Computed values

Within DFT (r2SCAN), interstitial carbon in the asymmetric Σ75 52.2° grain boundary (3 4̄ 0)/(2 1̄1 10) of body-centred cubic molybdenum (140 sites prescreened with a machine-learned potential, this one at rank 87 from the most stable, 0.67 solute atoms per square nanometre) (remark: not checked against measurements) is found to have a segregation energy, E_seg = E(segregated) − E(most stable site in bulk Mo) of -0.60 eV.